{"formula": "interstitial H near the interface of amorphous HfO2 on monolayer WSe2", "case": "0.3 Å into the monolayer WSe2 from interface 1, bonded to 1 O at charge +1, bonded to 1 Hf at charge -1", "xc": "HSE06+D3(BJ)", "remark": "one site in one model; its depth differs with its charge; this method missed its lab check", "+1/-1 transition energy above the valence-band top of single-layer WSe2 [eV]": 1.35, "transition level below conduction band of monolayer WSe2 (+1/-1) [eV]": 0.40, "thermodynamic transition level ε(+1/-1) relative to the valence band maximum of amorphous HfO2 [eV]": 3.71, "thermodynamic transition level (+1/-1), energy below the conduction band minimum of amorphous HfO2 [eV]": 1.84}
{"formula": "hexagonal MoSe2 (2H, P63/mmc) with 6.25% As occupancy of the Se site (2.0×10²¹ As atoms/cm³)", "case": "neutral impurities arranged periodically in the bulk layered host, at the pure host's r2SCAN+rVV10 lattice constants", "xc": "r²SCAN on r²SCAN+rVV10 geometries", "remark": "not checked against measurements", "SOC-induced change in E_VBM − EF (undoped host, rigid-band approximation, same hole concentration) [eV]": -0.015}
{"formula": "gas-phase dissociation MoCpMe(CO) → MoMe(CO) + Cp", "xc": "PBE0-D3(BJ)//ωB97X-D3(BJ)", "remark": "not checked against measurements; a ground state's spin is unsure", "bond strength (BDE, 0 K) [eV]": 3.83}
{"formula": "pristine Mo(110)", "case": "reaction C4H11OSi* + H2 → SiMe3(OMe) + H* at a full inhibitor layer of methoxytrimethylsilane (bound by SiMe3(OMe) → SiC4H11O* + ½ H2; 2.6 per nm²), surface cell area 1.54 nm²", "xc": "RPBE//r²SCAN+rVV10", "remark": "r2SCAN+rVV10 missed its lab check on layers' densities and losses", "reaction energy with the products still adsorbed, referenced to the separated reactants [eV]": -0.22, "ΔE, separated reactants → separated products [eV]": -1.17, "reaction energy for desorption of the gaseous product [eV]": -0.95}
{"formula": "the gas-phase dissociative electron attachment e⁻ + BCl(NMe2)2 → B(NMe2)2⁻ + Cl", "xc": "PBE0-D3(BJ)//ωB97X-D3(BJ)", "remark": "not checked against measurements", "thermodynamic threshold energy at 0 K [eV]": 5.36}
{"formula": "gas-phase electron-impact dissociative ionization CaS + e⁻ → Ca⁺ + S + 2e⁻", "xc": "PBE0-D3(BJ)//ωB97X-D3(BJ)", "remark": "not checked against measurements", "thermodynamic threshold energy at 0 K [eV]": 9.56}
{"formula": "B4C3Ni4Y3", "sg": "I4/mmm, No. 139", "case": "r²SCAN geometry", "xc": "LAK + Boltzmann transport with a constant relaxation time", "remark": "the same calculation in r2SCAN missed its lab check on Hall coefficients for a constant mean free path", "low-field Hall coefficient R0 for H ∥ a at T = 295 K [×10⁻¹⁰ m³/C]": -5.58, "ordinary part of the weak-field Hall coefficient at 295 K for H//c (RH < 0 if electron-like) [×10⁻¹⁰ m³/C]": -5.26, "orientation-averaged normal Hall coefficient at 295 K (low field, negative for n-type conduction) [×10⁻¹⁰ m³/C]": -5.47}
{"formula": "the gas-phase dissociative electron attachment e⁻ + IrHF2 → IrHF + F⁻", "xc": "r²SCAN-D4//ωB97X-D3(BJ)", "remark": "not checked against measurements; a ground state's spin is unsure", "thermodynamic threshold energy at 0 K [eV]": 1.77}